Crystal	Space group	Case	Functional	Remark	Result
hexagonal Mn₆Cu₅AuGa₆	P6̄2m, hexagonal	far configuration	hybrid DFT (HSE06)	doubtful: it includes the strain energy of another functional's geometry	energy change ΔE on forming the pair from isolated defects 0.079 eV
tetragonal Sc₈GeAs₅	I4̄, tetragonal	Sb substituting for As (Sb_{As}) (site 1 of 2), substituted fraction x = 1/10	DFT (PBEsol)	-	substitutional energy 1.0 eV
orthorhombic AgCuIn₄	Fmmm, orthorhombic	Pd substituting for Cu (Pd_{Cu}), substituted fraction x = 1/4	DFT (PBEsol)	-	electronic DOS in a window of about ±0.4 eV centered on the Fermi energy 0.368 states/eV per atom
monoclinic Hf₂Nb₂S₅Te₃	Pm, monoclinic	As substituting for Te (As_{Te}) (site 3 of 3), substituted fraction x = 1/6	rev-vdW-DF2	-	substitutional energy 0.4 eV
(110)-oriented tetragonal Mg₂Y₃In surface	P4/mmm, tetragonal	10.6 Å thick film	DFT (r2SCAN)	-	surface energy γ 1.1 J/m2
monoclinic HfSnPtSe₆	Cm, monoclinic	freestanding sheet, 1 monolayer	r2SCAN+D3(BJ)-ATM	-	cleavage energy E_cl 0.3 J/m2
monoclinic Rh₈Pt₃	C2/m, monoclinic	Fe substituting for Rh (Fe_{Rh}) (site 1 of 4), substituted fraction x = 1/24	DFT (r2SCAN)	-	unit-cell parameter a 8.579 Å; unit-cell edge length b 3.834 Å; lattice parameter c 9.786 Å; average distance from the dopant site to its 12 nearest neighbors 2.692 Å; atomic volume change ΔΩ/Ω_0 -0.172 %
(110)-oriented tetragonal HfZr₂Cu surface	P4/mmm, tetragonal	11.1 Å thick film	optB88-vdW	doubtful: it includes the strain energy of another functional's geometry	surface energy γ 1.8 J/m2
Hf5TiCN5	Pm	neutral C-on-N antisite (site 4 of 5), 24-atom cell, from the pure elements	optB88-vdW	doubtful: it includes the strain energy of another functional's geometry	formation energy E_f 1.5 eV
triclinic Pd₃InAs	P1, triclinic	Ge substituting for In (Ge_{In}) (site 1 of 2), substituted fraction x = 1/6	HSEsol	-	electronic DOS in a window of about ±0.4 eV centered on the Fermi energy 0.296 states/eV per atom
orthorhombic Pd₃Pt₂Ag₃	Amm2, orthorhombic	-	EAM (force field)	-	atomic volume 15 A^3/atom
(110)-oriented tetragonal YScN₂ surface	I4₁/amd, tetragonal	6.6 Å thick film	DFT (LDA)	doubtful: it includes the strain energy of another functional's geometry	surface energy γ 2.3 J/m2
tetragonal CaYPd₅Ge₂	P4/mmm, tetragonal	-	DFT (r2SCAN)	-	unit-cell parameter a 4.233 Å; lattice parameter c 8.925 Å
rhombohedral Y₆VO₁₂	R3̄, rhombohedral	neutral Li at an interstitial site (Liᵢ), 38-site supercell, all Δμ = 0 relative to the elemental phases	hybrid DFT (HSE06)	doubtful: it includes the strain energy of another functional's geometry	formation energy E_f -4.0 eV
(100)-oriented tetragonal NpRu₂Si₂ surface	I4/mmm, tetragonal	6.2 Å thick film	DFT (LDA)	-	magnetization M 0.7 Bohr magnetons per atom
tetragonal MgCdZnO₃	P4̄m2, tetragonal	N substituting for O (N_{O}) (next to 2 Cd and 2 Zn), substituted fraction x = 1/24	DFT (r2SCAN)	-	total magnetic moment per cell 1 μ_B; maximum site-projected spin moment 0.588 μ_B